Calculated properties

## Na4GaVN4 (P21212, #18)
r²SCAN results
density: 3.30 g/cm³
energy above competing phases: 4 meV/atom
cohesive energy: 3.64 eV/atom

## Ca3B2N4 (Pm-3m, #221)
HSE results
calculated band gap: 3.2 eV

## Ca48HfAl17 (P-1, #2)
r²SCAN results
energy of formation: -0.1 eV per atom

## ordered Sr0.5Ca0.5O (R-3m, #166)
r²SCAN results
bulk modulus: 104 GPa

## Sr2GaSbO6 (I4/m, #87)
r²SCAN+rVV10 results
net moment: 0.0 μB per atom

## Y2SiO4Se (Pbcm, #57)
HSE results
calculated band gap: 3.6 eV

## PbS2(110) slab (I4/mcm, #140)
r²SCAN results
surface energy: 0.3 J/m²

## MnPdHg (I4mm, #107)
r²SCAN results
net moment: 1.4 μB per atom

## Ga2Al7As9 (P3m1, #156)
r²SCAN+rVV10 results
shear modulus: 45 GPa
Young's modulus: 114 GPa

## antifluorite Rb2O (Fm-3m)
r²SCAN+rVV10 results
bulk modulus: 30 GPa

## Sr4Bi2Se (I-42d, #122)
r²SCAN results
net moment: 0.0 μB per atom

## Pd2CuAg (P4/mmm), (110) surface
r²SCAN+rVV10 results
work function: 4.9 eV